First-principles data

reaction Ir(CH2CHCHCH2)(Cp)* → Ir(CH2CHCCH2)(Cp)* + H* on Ir(111) precovered with 7.4 O per nm², 1.61 nm² cell by harmonic transition-state theory on rev-vdW-DF2 (remark: this method missed its lab check on clean surfaces' barriers; may be too fast, as any rise to the separated fragments isn't counted) => 200 °C forward rate constant, log10(k/s⁻¹) 9.0, 300 °C forward rate constant, log10(k/s⁻¹) 9.9, 400 °C forward rate constant, log10(k/s⁻¹) 10.5
the reaction Si2Cl6* → SiCl2SiCl3* + Cl* on Ni/Si-terminated NiSi(111) precovered with 1.3 iPr-amd per nm², 1.54 nm² cell, iPr-amd: N,N'-diisopropylacetamidinate by harmonic transition-state theory on RPBE//rev-vdW-DF2 (remark: may be too fast, as any rise to the separated fragments isn't counted; the reactant is unbound in this method, so this means little) => 200 °C forward rate constant, log10(k/s⁻¹) 5.5, 300 °C forward rate constant, log10(k/s⁻¹) 6.9, 400 °C forward rate constant, log10(k/s⁻¹) 7.9
reaction AlH2(hfac)* → AlH(hfac)* + H* on Cu(111), hfac: hexafluoroacetylacetonate by harmonic transition-state theory on RPBE//rev-vdW-DF2 (remark: a bond is so stretched that an adsorbate may be little more than its pieces; the saddle is mainly another motion than the bond's breaking) => 200 °C forward rate constant, log10(k/s⁻¹) 13.0, 300 °C forward rate constant, log10(k/s⁻¹) 13.1, 400 °C forward rate constant, log10(k/s⁻¹) 13.1
SiH₂Cl₂(a) → SiH₂Cl(a) + Cl(a) on Si-terminated NbSi₂(10-12) predosed to a coverage of 16.3 F atoms/nm², 1.53 nm² cell by harmonic transition-state theory on optB88-vdW//rev-vdW-DF2 (remark: the same calculation in rev-vdW-DF2 missed its lab check on clean surfaces' barriers; the surface itself rearranges; the layer rearranges into a lower form than its reference; it may split as it lands; the layer has a lower arrangement that the search missed; the barrier may be far too high, as the path may not begin at the reactant's lowest pose; counts from the reactant's rearranged layer; the top may be too high, as its layer is in a higher form than the reactant's; may include a further rebuilding of the surface) => 200 °C forward rate constant, log10(k/s⁻¹) -45.3, 300 °C forward rate constant, log10(k/s⁻¹) -35.3, 400 °C forward rate constant, log10(k/s⁻¹) -28.2
reaction SiCl₄* → SiCl₃* + Cl* on Si-terminated NiSi₂(111) precovered with 5.2 Cl per nm², 1.15 nm² cell by harmonic transition-state theory on r2SCAN+rVV10//rev-vdW-DF2 (remark: the same calculation in rev-vdW-DF2 missed its lab check on clean surfaces' barriers) => 200 °C forward rate constant, log10(k/s⁻¹) -2.1, 300 °C forward rate constant, log10(k/s⁻¹) 0.5, 400 °C forward rate constant, log10(k/s⁻¹) 2.3, common logarithm of the rate constant of the back reaction in s⁻¹ per site, at 300 °C and unit coverages -1.9, log10 γ (reaction probability per gas-phase collision with the surface, no blocking by the layer, 300 °C) -11.1
dissociation of adsorbed MoF₅ into adsorbed MoF₄ and F on NH-precovered Mo(110) (10.7 NH per nm²), 1.12 nm² cell by harmonic transition-state theory on r2SCAN+rVV10//rev-vdW-DF2 (remark: the same calculation in rev-vdW-DF2 missed its lab check on clean surfaces' barriers; the layer rearranges into a higher form than its reference, and a lower one may exist; an adsorbed state may be short-lived; it may split as it lands; the barrier may be too high, as the path starts above the reactants' lowest state; the saddle has no imaginary mode on a rigid slab; may be too fast, as any rise to the separated fragments isn't counted) => 200 °C forward rate constant, log10(k/s⁻¹) 7.9, 300 °C forward rate constant, log10(k/s⁻¹) 8.8, 400 °C forward rate constant, log10(k/s⁻¹) 9.5
H transfer from adsorbed CH₃CH₂OH to the surface, leaving adsorbed CH₂CH₂OH, on Rh(111) already bearing 1.9 MeCp ligands per square nanometer, 1.57 nm² cell by harmonic transition-state theory on r2SCAN+rVV10//rev-vdW-DF2 (remark: the same calculation in rev-vdW-DF2 missed its lab check on clean surfaces' barriers; the slab's lower magnetic state isn't used) => 200 °C forward rate constant, log10(k/s⁻¹) 6.1, 300 °C forward rate constant, log10(k/s⁻¹) 7.2, 400 °C forward rate constant, log10(k/s⁻¹) 7.9, common logarithm of the rate constant of the back reaction in s⁻¹ per site, at 300 °C and unit coverages 6.5
SiH₃Cl* → SiH₃* + Cl* on Si-terminated C54-TiSi₂(111) with 15.4 F/nm² preadsorbed, 1.36 nm² cell by harmonic transition-state theory on RPBE//rev-vdW-DF2 (remark: the surface itself rearranges; the layer rearranges into a lower form than its reference; the layer has a lower arrangement that the search missed; the barrier may be too high, as the path starts above the reactants' lowest state; counts from the reactant's rearranged layer; the top may be too high, as its layer is in a higher form than the reactant's; may include a further rebuilding of the surface) => 200 °C forward rate constant, log10(k/s⁻¹) -20.4, 300 °C forward rate constant, log10(k/s⁻¹) -15.0, 400 °C forward rate constant, log10(k/s⁻¹) -11.1